DFT results

PET-OMat-S (machine-learned potential) gives CaMg4Yb (space group P-6m2) (remark: without LO-TO splitting) an ω_max(Γ) of 312 cm⁻¹.